amorphous SiO_x (x = 1.5) in a supercell of composition Si44O66, one H2O molecule, at one cell's lowest site, centred 2.78 Å from the nearest atom of the undisturbed glass, closest contact H to O 2.02 Å, at rest; r2SCAN+rVV10 (remark: the glass is a bond-switching model); 7th highest guest harmonic frequency in the frozen-host approximation: 200 cm^-1; 8th highest guest harmonic frequency in the frozen-host approximation: 120 cm^-1; 9th highest guest harmonic frequency in the frozen-host approximation: 100 cm^-1
SiO2 (amorphous), one CH4 molecule, at one cell's bottleneck, in a ring of 9 Si and 9 O atoms, centred 2.59 Å from the nearest atom of the undisturbed glass, closest contact H to O 2.31 Å, at the transition state; r2SCAN+rVV10 (remark: a learned potential made the glass); 7th highest guest harmonic frequency in the frozen-host approximation: 1330 cm^-1; 8th highest guest harmonic frequency in the frozen-host approximation: 1330 cm^-1; 9th highest guest harmonic frequency in the frozen-host approximation: 1330 cm^-1; 10th highest guest harmonic frequency in the frozen-host approximation: 350 cm^-1; 11th highest guest harmonic frequency in the frozen-host approximation: 330 cm^-1; 12th highest guest harmonic frequency in the frozen-host approximation: 300 cm^-1
amorphous SiOCN network in which 11% of the atoms are hydrogen (simulation cell Si40O40N18C10H14), one H2 molecule, at one cell's bottleneck, in a ring of 8 Si, 1 C, 2 N and 5 O atoms, centred 2.15 Å from the nearest atom of the undisturbed glass, closest contact H to H 2.09 Å, at the transition state; r2SCAN+rVV10 (remark: the glass is a bond-switching model; the top is approximate, as no saddle converged); highest harmonic frequency from the guest-only partial Hessian: 4410 cm^-1; 2nd largest harmonic wavenumber of the guest species with the host immobilized: 440 cm^-1; 3rd highest guest harmonic frequency in the frozen-host approximation: 420 cm^-1; 4th highest guest harmonic frequency in the frozen-host approximation: 340 cm^-1; 5th highest guest harmonic frequency in the frozen-host approximation: 200 cm^-1
amorphous hydrogenated silicon carbonitride (a-SiCN:H) containing 39 at.% hydrogen (Si36N22C28H54 model), one Kr atom, at one cell's bottleneck, centred 1.34 Å from the nearest atom of the undisturbed glass, closest contact Kr to H 2.40 Å, at the transition state; r2SCAN+rVV10 (remark: the glass is a bond-switching model); highest harmonic frequency from the guest-only partial Hessian: 180 cm^-1; 2nd largest harmonic wavenumber of the guest species with the host immobilized: 140 cm^-1
HfO2 (amorphous), one H2O molecule, at one cell's lowest site, centred 2.1 Å from the nearest atom of the undisturbed glass, closest contact H to O 1.33 Å, at rest; r2SCAN+rVV10 (remark: a learned potential made the glass; for the intact gas, which may also react with the glass); highest harmonic frequency from the guest-only partial Hessian: 3580 cm^-1; 2nd largest harmonic wavenumber of the guest species with the host immobilized: 2050 cm^-1; 3rd highest guest harmonic frequency in the frozen-host approximation: 1570 cm^-1; 4th highest guest harmonic frequency in the frozen-host approximation: 1030 cm^-1; 5th highest guest harmonic frequency in the frozen-host approximation: 940 cm^-1; 6th highest guest harmonic frequency in the frozen-host approximation: 650 cm^-1
porous organosilicate glass (SiCOH) with two methyl groups to three Si (modelled as Si27C18O45H54), one Cl2 molecule, at one cell's bottleneck, centred 2.44 Å from the nearest atom of the undisturbed glass, closest contact Cl to H 2.81 Å, at the transition state; r2SCAN+rVV10 (remark: the glass is a bond-switching model; for the intact gas, which may also react with the glass); highest harmonic frequency from the guest-only partial Hessian: 560 cm^-1; 2nd largest harmonic wavenumber of the guest species with the host immobilized: 110 cm^-1; 3rd highest guest harmonic frequency in the frozen-host approximation: 70 cm^-1; 4th highest guest harmonic frequency in the frozen-host approximation: 50 cm^-1; 5th highest guest harmonic frequency in the frozen-host approximation: 30 cm^-1
PSG with a cation fraction P/(P + Si) of 1/9 (model Si32P4O74), one CH4 molecule, at one cell's bottleneck, in a ring of 7 Si, 2 P and 9 O atoms, centred 1.8 Å from the nearest atom of the undisturbed glass, closest contact H to O 2.02 Å, at the transition state; r2SCAN+rVV10 (remark: the glass is a bond-switching model); 7th highest guest harmonic frequency in the frozen-host approximation: 1370 cm^-1; 8th highest guest harmonic frequency in the frozen-host approximation: 1370 cm^-1; 9th highest guest harmonic frequency in the frozen-host approximation: 1330 cm^-1; 10th highest guest harmonic frequency in the frozen-host approximation: 550 cm^-1; 11th highest guest harmonic frequency in the frozen-host approximation: 440 cm^-1; 12th highest guest harmonic frequency in the frozen-host approximation: 400 cm^-1
non-crystalline SiO2 with 1 mol of OH per 6 mol of Si (simulation cell Si36O75H6), one CH4 molecule, at one cell's lowest site, centred 3 Å from the nearest atom of the undisturbed glass, closest contact H to O 2.53 Å, at rest; r2SCAN+rVV10 (remark: the glass is a bond-switching model); 7th highest guest harmonic frequency in the frozen-host approximation: 1320 cm^-1; 8th highest guest harmonic frequency in the frozen-host approximation: 1320 cm^-1; 9th highest guest harmonic frequency in the frozen-host approximation: 1310 cm^-1; 10th highest guest harmonic frequency in the frozen-host approximation: 270 cm^-1; 11th highest guest harmonic frequency in the frozen-host approximation: 240 cm^-1; 12th highest guest harmonic frequency in the frozen-host approximation: 160 cm^-1
Si40C44H60 model of a-SiC:H at 42 at% H, one He atom, at one cell's lowest site, centred 2.37 Å from the nearest atom of the undisturbed glass, closest contact He to H 2.40 Å, at rest; r2SCAN+rVV10 (remark: the glass is a bond-switching model); highest harmonic frequency from the guest-only partial Hessian: 160 cm^-1
C96H54 model of a-C:H at 36 at% H, one He atom, at one cell's bottleneck, in a ring of 21 C atoms, centred 1.48 Å from the nearest atom of the undisturbed glass, closest contact He to H 1.77 Å, at the transition state; r2SCAN+rVV10 (remark: the glass is a bond-switching model); highest harmonic frequency from the guest-only partial Hessian: 540 cm^-1; 2nd largest harmonic wavenumber of the guest species with the host immobilized: 210 cm^-1
amorphous silicon oxyfluoride (SiOF) whose F atomic fraction is 7% (represented by Si36F8O68), one Ar atom, at one cell's bottleneck, in a ring of 11 Si and 11 O atoms, centred 2.1 Å from the nearest atom of the undisturbed glass, closest contact Ar to O 2.78 Å, at the transition state; r2SCAN+rVV10 (remark: the glass is a bond-switching model); highest harmonic frequency from the guest-only partial Hessian: 210 cm^-1; 2nd largest harmonic wavenumber of the guest species with the host immobilized: 110 cm^-1
carbon-doped oxide (SiCOH) with one CH3 per Si (amorphous Si22C22O33H66 model), one Xe atom, at one cell's bottleneck, centred 1.88 Å from the nearest atom of the undisturbed glass, closest contact Xe to H 2.90 Å, at the transition state; r2SCAN+rVV10 (remark: the glass is a bond-switching model; what the saddle joins is unconfirmed; the barrier is only a lower bound for its path; one of the path's saddles is unconfirmed, so the barrier may be too low); highest harmonic frequency from the guest-only partial Hessian: 80 cm^-1; 2nd largest harmonic wavenumber of the guest species with the host immobilized: 50 cm^-1
Si4O5N2 (amorphous), one CO molecule, at one cell's lowest site, centred 3.04 Å from the nearest atom of the undisturbed glass, closest contact C to O 2.93 Å, at rest; r2SCAN+rVV10 (remark: a learned potential made the glass; for the intact gas, which may also react with the glass; a lower site may be missing); highest harmonic frequency from the guest-only partial Hessian: 2180 cm^-1; 2nd largest harmonic wavenumber of the guest species with the host immobilized: 140 cm^-1; 3rd highest guest harmonic frequency in the frozen-host approximation: 110 cm^-1; 4th highest guest harmonic frequency in the frozen-host approximation: 90 cm^-1; 5th highest guest harmonic frequency in the frozen-host approximation: 80 cm^-1; 6th highest guest harmonic frequency in the frozen-host approximation: 60 cm^-1
low-k organosilicate glass (SiCOH) with a 1:3 CH3:Si ratio (Si30C10O55H30 supercell), one Kr atom, at one cell's bottleneck, centred 1.52 Å from the nearest atom of the undisturbed glass, closest contact Kr to H 2.78 Å, at the transition state; r2SCAN+rVV10 (remark: the glass is a bond-switching model); highest harmonic frequency from the guest-only partial Hessian: 100 cm^-1; 2nd largest harmonic wavenumber of the guest species with the host immobilized: 40 cm^-1
amorphous hydrogenated silicon carbonitride (a-SiCN:H) containing 21 at.% hydrogen (Si46N32C26H28 model), one HCl molecule, at one cell's lowest site, centred 2.33 Å from the nearest atom of the undisturbed glass, closest contact H to H 1.31 Å, at rest; r2SCAN+rVV10 (remark: the glass is a bond-switching model; for the intact gas, which may also react with the glass); highest harmonic frequency from the guest-only partial Hessian: 2250 cm^-1; 2nd largest harmonic wavenumber of the guest species with the host immobilized: 530 cm^-1; 3rd highest guest harmonic frequency in the frozen-host approximation: 480 cm^-1; 4th highest guest harmonic frequency in the frozen-host approximation: 170 cm^-1; 5th highest guest harmonic frequency in the frozen-host approximation: 130 cm^-1; 6th highest guest harmonic frequency in the frozen-host approximation: 60 cm^-1
amorphous hydrogenated silicon nitride (SiN:H) with 20 atomic percent hydrogen (simulation cell Si44N62H26), one H2 molecule, at one cell's bottleneck, in a ring of 10 Si and 10 N atoms, centred 1.52 Å from the nearest atom of the undisturbed glass, closest contact H to H 1.73 Å, at the transition state; r2SCAN+rVV10 (remark: the glass is a bond-switching model); highest harmonic frequency from the guest-only partial Hessian: 4370 cm^-1; 2nd largest harmonic wavenumber of the guest species with the host immobilized: 900 cm^-1; 3rd highest guest harmonic frequency in the frozen-host approximation: 640 cm^-1; 4th highest guest harmonic frequency in the frozen-host approximation: 510 cm^-1; 5th highest guest harmonic frequency in the frozen-host approximation: 420 cm^-1